Simulation summary

HSE gives CsKRb2Mg4P4 (I4mm) a computed smallest direct gap of 2.355 eV.
RS-DDH predicts that tetragonal B5N4As (I-4) (with the lattice vectors of B5N4P) has a computed smallest direct gap of 4.807 eV.